First-principles data

Crystal & Symmetry & Functional & Electron band mass [m_e] \\
\hline
Rb₈O₃Cl₂ & C2/m, monoclinic & r²SCAN+rVV10 & 0.46 \\
VNiAg₂S₄ & P-42m, tetragonal & r²SCAN & 6.60 \\
CsI₄ & P2₁/c, monoclinic & r²SCAN+rVV10 & 11.00 \\
BaAgP & P63/mmc & r²SCAN+rVV10 & 0.52 \\
TiNpBa₂O₆ & Fm-3m, cubic & r²SCAN & 1.70 \\
Cr₂LiCs₃Cl₉ & C2/m, monoclinic & r²SCAN+U+rVV10 & 0.84 \\
TiLi₂KCl₆ & P-1, triclinic & r²SCAN+U+rVV10 & 8.70 \\
K₃CoC₆N₆ & P2₁/c, monoclinic & r²SCAN & 32.00 \\